| Formula | Case | Method | Remark | Result |
|---|---|---|---|---|
| one indium atom incorporated on the scandium sublattice of Al3Sc at 2.6 Å below the Al/Sc-terminated (111) face | relaxed In position: off-site | r²SCAN+rVV10 on rescaled rev-vdW-DF2 geometries | the same calculation in rev-vdW-DF2 missed its lab check on pure metals | substitution energy (In taken from gaseous InH3 minus 3/2 H2, Sc returned to solid Sc) 0.89 eV; segregation energy (from the like site 4.9 Å deep, negative if this site is favored) -0.71 eV |
| arsenic replacing one host atom in the outermost plane of the iridium (111) surface | relaxed As position: off-site | RPBE on rescaled rev-vdW-DF2 geometries | the same calculation in rev-vdW-DF2 missed its lab check on pure metals | substitution energy (As taken from gaseous AsH3 minus 3/2 H2, Ir returned to solid Ir) -0.56 eV; segregation energy (from the like site 4.4 Å deep, negative if this site is favored) -1.75 eV |
| substitutional Zn at a site 2.5 Å below the Mo(111) surface | - | RPBE on rescaled rev-vdW-DF2 geometries | the same calculation in rev-vdW-DF2 missed its lab check on pure metals | substitution energy (Zn taken from solid Zn, Mo returned to solid Mo) 0.96 eV; segregation energy (from the like site 5.2 Å deep, negative if this site is favored) 0.00 eV |
| Ga_Al defect 2.7 Å beneath the Al-terminated (110) surface of γ-TiAl | indexed on the four-atom unit cell | RPBE on rescaled rev-vdW-DF2 geometries | the same calculation in rev-vdW-DF2 missed its lab check on pure metals | substitution energy (Ga taken from gaseous GaH3 minus 3/2 H2, Al returned to solid Al) -1.23 eV; segregation energy (from the like site 5.5 Å deep, negative if this site is favored) 0.02 eV |
| substitutional Ge on one Si site 1.5 Å below the Si-terminated CoSi2(111) surface | - | RPBE on rescaled rev-vdW-DF2 geometries | the same calculation in rev-vdW-DF2 missed its lab check on pure metals; the thin clean slab is slightly more stable with its upper planes slid | substitution energy (Ge taken from solid Ge, Si returned to solid Si) 0.77 eV; segregation energy (from the like site 6.1 Å deep, negative if this site is favored) 0.04 eV |
| I occupying a single Si vacancy 4.2 Å below the MnP-type RhSi(011) surface with Si termination | crystal axes b, a, c in order of increasing length | r²SCAN+rVV10 on rescaled rev-vdW-DF2 geometries | the same calculation in rev-vdW-DF2 missed its lab check on pure metals; a whole plane shifted sideways, so it may depend on the slab's size | substitution energy (I taken from gaseous HI minus ½ H2, Si returned to solid Si) 3.14 eV |
| Ag on Ru's site in amorphous Ru37Ta37N26 | mean over sites | RPBE on r²SCAN geometries | not checked against measurements; a learned potential made the glass; only 2 sites gave a value | substitution energy (against bulk Ag and bulk Ru) 1.29 eV |
| substitutional S at the Ti site 4.0 Å below the Al-terminated Al3Ti(110) surface | relaxed S position: off-site | r²SCAN+rVV10 on rescaled rev-vdW-DF2 geometries | the same calculation in rev-vdW-DF2 missed its lab check on pure metals | substitution energy (S taken from gaseous H2S minus H2, Ti returned to solid Ti) 1.84 eV |